First-principles data

r2SCAN+D3(BJ) run on Zr3TiSe8 (R-3m), atomically thin sheet, 1-layer finished: energy of cleavage = 0.33 J m-2
HSE06 run on Mg2Pt9Sb (P4/mmm), Li dopant on a Mg site, site fraction 1/8 finished: substitutional energy = 1.11 eV